Calculated properties

the third intermediate in the aqueous cleavage of the Si-N bond of Si(OH)3-NH2 (a cluster model of silicon nitride) by F⁻ (2 further explicit waters, etchant at 1 mol/L, associative path; at this point: adduct) was studied in ωB97M-V/SMD//B3LYP-D4, where its Wiberg bond index of the Si–N bond to the leaving group equals 0.37, its partial charge on the central Si from IAO population analysis equals 1.86 e, its q_IAO(leaving N) equals -0.77 e and its Si-F Wiberg bond order (new bond) equals 0.48. TS1 for cleavage of the Si–N bond of Si(NHSiH3)(NH2)2–NH2 (silicon nitride cluster model) by aqueous HF (3 further explicit waters, etchant at 1 mol/L, associative path; at this point: Si-F forms) was studied in ωB97M-V/SMD//B3LYP-D4, where its Wiberg bond index of the Si–N bond to the leaving group equals 0.51, its partial charge on the central Si from IAO population analysis equals 1.75 e, its q_IAO(leaving N) equals -0.77 e and its Wiberg bond order of the Si–F bond being formed equals 0.14. Within ωB97M-V/SMD//B3LYP-D4, the third transition state in the aqueous cleavage of the Si-N bond of Si(NH2)(OH)2-NHSiH3 (a cluster model of silicon nitride) by water (3 further explicit waters, in pure water, associative path; at this point: H transfer) is found to have a Wiberg bond index of the Si–N bond to the leaving group of 0.40, a partial charge on the central Si from IAO population analysis of 1.82 e and a q_IAO(leaving N) of -0.93 e. Within ωB97M-V/SMD//B3LYP-D4, the eighth transition state in the aqueous cleavage of the Si-N bond of Si(NHSiH3)F2-NHSiH3 (a cluster model of silicon nitride) by water (helped by H3PO4) (3 further explicit waters, etchant at 1 mol/L, associative path; at this point: Si-N breaks) is found to have a Wiberg bond index of the Si–N bond to the leaving group of 0.20, a partial charge on the central Si from IAO population analysis of 1.95 e and a q_IAO(leaving N) of -0.98 e. the second intermediate in the aqueous cleavage of the Si-N bond of Si(NH2)3-NHBH2 (a cluster model of SiBN) by HF with H3O⁺ (3 further explicit waters, etchant at 1 mol/L, its parts already together, associative path; at this point: adduct) was studied in ωB97M-V/SMD//B3LYP-D4, where its Wiberg bond index of the Si–N bond to the leaving group equals 0.69, its partial charge on the central Si from IAO population analysis equals 1.76 e, its q_IAO(leaving N) equals -0.95 e and its Si-O Wiberg bond order (new bond) equals 0.71. Within ωB97M-V/SMD//B3LYP-D4, the fifth transition state in the aqueous cleavage of the Si-N bond of SiF2-NH in the ring SiF2NH(SiH2NH)2 (a cluster model of silicon nitride) by acid hydrolysis with H3O⁺ (3 further explicit waters, etchant at 1 mol/L, associative path; at this point: Si-O forms) is found to have a Wiberg bond index of the Si–N bond to the leaving group of 0.55, a partial charge on the central Si from IAO population analysis of 1.93 e, a q_IAO(leaving N) of -0.98 e and a Wiberg bond order of the Si–O bond being formed of 0.06. the second intermediate in the aqueous cleavage of the Si-N bond of Si(NH2)2F-NHSiH3 (a cluster model of silicon nitride) by HCl (3 further explicit waters, etchant at 1 mol/L, its parts already together, associative path; at this point: adduct) was studied in ωB97M-V/SMD//B3LYP-D4, where its Wiberg bond index of the Si–N bond to the leaving group equals 0.78, its partial charge on the central Si from IAO population analysis equals 1.81 e, its q_IAO(leaving N) equals -1.18 e and its Si-O Wiberg bond order (new bond) equals 0.64. the first Si-N cleavage intermediate (silicon nitride cluster model Si(NH2)2(OH)-NHSiH3, etchant NH3, aqueous) (3 further explicit waters, etchant at 1 mol/L, associative path; at this point: adduct) was studied in ωB97M-V/SMD//B3LYP-D4, where its Wiberg bond index of the Si–N bond to the leaving group equals 0.74, its partial charge on the central Si from IAO population analysis equals 1.72 e and its q_IAO(leaving N) equals -1.18 e. the intermediate in the aqueous cleavage of the Si-N bond of Si(OH)3-NH2 (a cluster model of silicon nitride) by water (no further explicit waters, etchant at 1 mol/L, associative path; at this point: adduct) was studied in ωB97M-V/SMD//B3LYP-D4, where its Wiberg bond index of the Si–N bond to the leaving group equals 0.40, its partial charge on the central Si from IAO population analysis equals 1.87 e and its q_IAO(leaving N) equals -0.77 e. Within ωB97M-V/SMD//B3LYP-D4, the second transition state in the aqueous cleavage of the Si-N bond of Si(OH)3-NH2 (a cluster model of silicon nitride) by water (6 further explicit waters, in pure water, associative path; at this point: H transfer) is found to have a Wiberg bond index of the Si–N bond to the leaving group of 0.44, a partial charge on the central Si from IAO population analysis of 1.85 e and a q_IAO(leaving N) of -0.76 e. TS1 for cleavage of the Si–N bond of Si(NH2)(OH)2–N(SiH3)2 (silicon nitride cluster model) by aqueous HF (3 further explicit waters, etchant at 1 mol/L, associative path; at this point: Si-F forms) was studied in ωB97M-V/SMD//B3LYP-D4, where its Wiberg bond index of the Si–N bond to the leaving group equals 0.70, its partial charge on the central Si from IAO population analysis equals 1.85 e, its q_IAO(leaving N) equals -1.34 e and its Wiberg bond order of the Si–F bond being formed equals 0.20. the third intermediate in the aqueous cleavage of the Si-N bond of Si(NH2)2F-NHSiH3 (a cluster model of silicon nitride) by F⁻ (6 further explicit waters, etchant at 1 mol/L, associative path; at this point: adduct) was studied in ωB97M-V/SMD//B3LYP-D4, where its Wiberg bond index of the Si–N bond to the leaving group equals 0.75, its partial charge on the central Si from IAO population analysis equals 1.80 e, its q_IAO(leaving N) equals -1.18 e and its Si-O Wiberg bond order (new bond) equals 0.70.